Fe2Pt3Ni (P4/mmm) / HSE06 hybrid DFT / theoretical energy gap 0.00 eV